According to HSE06, K3Pd2O4 (No. 63) has a calculated direct gap E_g^dir of 0.69 eV.